Simulation summary

At the r2SCAN, of the electrons alone, at long wavelengths level, rhombohedral Na4CdSb2 (R-3m) shows a birefringence δ of 0.592 and a refr. index of 2.474. At the HSE06, of the electrons alone, at long wavelengths level, elpasolite Rb2NaBiF6 shows a birefringence δ of 0.000 and a refr. index of 1.470. According to r2SCAN, of the electrons alone, at long wavelengths, monoclinic sodium antimony disulfide has a birefringence δ of 0.538 and a refr. index of 2.710. At the HSE06, of the electrons alone, at long wavelengths level, hexagonal Ba2B3S6Br (P-6) shows a birefringence δ of 0.302 and a refr. index of 1.843.